N₃NiTh₂ [Immm], (0 1 3) facet by r²SCAN+rVV10 → surface energy 1.54 J/m²